Simulation summary

NbRu2Au in P4/mmm; r²SCAN; quadrupole coupling size (Ru): 40.3 MHz; highest NQR line (Ru): 11.6 MHz
tetragonal Ga2Fe4Mn2C in P4/mmm; r²SCAN; states at the Fermi level per eV per atom of its element (Mn 3d): 0.66; states at the Fermi level per eV per atom of its element (Fe 3d): 0.52; states at the Fermi level per eV per atom of its element (Ga 4s): 0.049; states at the Fermi level per eV per atom of its element (Ga 4p): 0.16; states at the Fermi level per eV per atom of its element (C 2p): 0.31
tetragonal AgCu4Pd15 in P4/mmm; r²SCAN; width of hyperbolic range: 0.00 eV; mean interband ε2 from 800 to 2500 nm: 35
ErRhGe in Pnma; r²SCAN; shear modulus: 62.2 GPa; Young's modulus: 162 GPa; Poisson ratio: 0.30; density: 10.4 g/cm³; hydrostatic bulk modulus: 134 GPa; universal anisotropy index: 0.32
hexagonal In3Ag2PdLa3 in P-62m; r²SCAN; mean Bader basin volume (La): 24.1 Å³; mean Bader basin volume (Pd): 23.4 Å³; mean Bader basin volume (Ag): 27.1 Å³; mean Bader basin volume (In): 26.0 Å³
brownmillerite-type Co2La2O5; r2SCAN+U; electrons per atom (filled shells, O 2p): 5.0; band centre from the valence band top (filled shells, O 2p): -3.09 eV
rhombohedral CeRbTeSe in R3m; r2SCAN+rVV10; energy above hull: 11 meV/atom; cohesive energy: 4.43 eV/atom; density: 4.96 g/cm³; formation energy with spin-orbit coupling: -1.825 eV/atom
tetragonal CuPtZrSi2 in I-4m2; r²SCAN; wavelength (dip in reflectance): 690 nm; reflectance (dip in reflectance): 48 %
tetragonal PtPd3Ba2As4 in P-4m2; r²SCAN; states at the Fermi level per eV per atom of its element (Ba 5d): 0.44; states at the Fermi level per eV per atom of its element (Pd 4d): 0.39; states at the Fermi level per eV per atom of its element (Pt 5d): 0.60; states at the Fermi level per eV per atom of its element (As 4s): 0.048; states at the Fermi level per eV per atom of its element (As 4p): 0.59
tetragonal InPtMg2Ba in I4mm; r²SCAN; unscreened plasma energy of free electrons: 4.79 eV; lowest plasmon: 9.75 eV; plasmonic quality −ε1/ε2 at 633 nm: 0.80; sunlight absorbed by an opaque piece: 32 %; daylight through a 10 nm film: 39 %; width of hyperbolic range: 0.00 eV
CsTlSbF5 in Cmcm; r²SCAN; energy above hull: 16 meV/atom; cohesive energy: 3.74 eV/atom; density: 5.62 g/cm³; formation energy with spin-orbit coupling: -2.496 eV/atom
monoclinic Sn8Au2Pt in C2/m; r²SCAN; interband ε2 (0.5 eV): 120; interband ε2 (0.75 eV): 82; interband ε2 (1 eV): 68; interband ε2 (1.25 eV): 57; interband ε2 (1.5 eV): 46; interband ε2 (2 eV): 26
tetragonal GaIr2Mn4Si in P-4m2; r²SCAN; states at the Fermi level per eV per atom of its element (Mn 3d): 0.21; states at the Fermi level per eV per atom of its element (Ir 5d): 0.20; states at the Fermi level per eV per atom of its element (Ga 4s): 0.015; states at the Fermi level per eV per atom of its element (Ga 4p): 0.086; states at the Fermi level per eV per atom of its element (Si 3p): 0.11
hexagonal Co7Cr in P-6m2; r²SCAN; field gradient Vzz (Cr): -0.70 ×10²¹ V/m²; field gradient's asymmetry (Cr): 0.00; quadrupole coupling size (Cr): 2.54 MHz; highest NQR line (Cr): 1.27 MHz
Hf6InSn in P4/mmm; r²SCAN; colour CIELAB (L*): 78; colour CIELAB (a*): 5; colour CIELAB (b*): 3; colour CIELAB (C*): 6
orthorhombic SnGaBa2S5 in Cmc2_1; r2SCAN+rVV10; volume: 26 Å³ per atom
cubic TcRb2I6 in Fm-3m; r2SCAN+rVV10; magnetic moment: 0.0 μB per atom
orthorhombic CoFeV2P2 in Pmc2_1; r²SCAN; electrons per atom (filled shells, P 3p): 3.7; band centre from the Fermi level (filled shells, P 3p): -5.72 eV
tetragonal HfZnN2 in I4_1/amd; r2SCAN shifted to the HSE06 gap; theoretical onset above band gap: 0.84 eV; onset of direct absorption at 10 per μm: 3.88 eV; direct absorption at 589 nm: 0.00 per μm; efficiency of an ideal solar cell 0.5 μm thick by direct absorption: 3.4 %
WNi2Ir in I-4m2; r²SCAN; states at the Fermi level: 0.61 per eV per atom
TlIrF6 in R-3m; r²SCAN; electron density of states mass: 9.6 m_e; effective density of conduction states at 300 K: 7.4e+20 per cm³; distance to the next conduction band of its spin: 0.00 eV; hole mass: 4.6 m_e; hole density of states mass: 6.0 m_e; effective density of valence states at 300 K: 3.7e+20 per cm³
orthorhombic CrTiO4H in Pmc2_1; r2SCAN+U; electron mass (along a): 2.4 m_e; electron mass (along c): 3.0 m_e; electron mass (along b): 14 m_e
monoclinic Hg6Si2O7 in C2/m; r2SCAN shifted to the HSE06 gap; refractive index at long wavelengths: 2.28; electronic permittivity: 5.19; refractive index at 589 nm: 2.43; birefringence at long wavelengths: 0.403; birefringence at 589 nm: 0.473; onset of direct absorption at 1 per μm: 2.78 eV; vs experimental value: refractive index = 2.1 (at 589 nm, least principal value)
hexagonal Mg6YLa in P-6m2; r²SCAN; interband ε2 (3 eV): 8.0; interband ε2 (5 eV): 5.4